Calculated properties

Q: What does r2SCAN ΔSCF give for the O atom (of those within 4 Å) whose 1s level changes most at an O vacancy (charge +2) in amorphous InGaZnO_x (In/Ga/Zn molar ratio 3/1/2) (remark: not checked against measurements; a learned potential made the glass; some sites aren't minima in HSE06; some sites include a lasting rearrangement of the glass)?
A: The O 1s ΔBE spread (1σ over 29 sites) is 0.38 eV.

Q: What does HSE06 ΔSCF on r2SCAN geometries give for a hydroxyl's O at interstitial H (charge -1; with two electrons trapped on metals) in amorphous InGaZnO_x (In/Ga/Zn molar ratio 2/3/1) (remark: a learned potential made the glass; some sites may ionize in a larger cell; some sites aren't minima in HSE06; some sites include a lasting rearrangement of the glass; most sites are probably less stable than at charge +1)?
A: The O 1s ΔBE spread (1σ over 34 sites) is 0.50 eV.